Calculated properties

MnInAl₂Zn₂S₈ in C2/m; OFR2 (remark: doubtful: it includes the strain energy of another functional's geometry); energy of mixing from Zn2In3MnS8 and Zn2Al3MnS8 in the R-3m structure 11.14 meV/atom